First-principles data

When a P atom occupying a N lattice site (PN) in β-silicon nitride (P63/m, #176) (P at the 6h N site, relaxed off-centre, charge -2) is calculated with PBEsol (remark: its small supercell probably lowers the symmetry), the on-site force constant of P along the softest direction is 6.2 eV/Å², the on-site IFC of P (intermediate axis) is 21.7 eV/Å² and the largest eigenvalue of the on-site force-constant matrix of P is 29.0 eV/Å².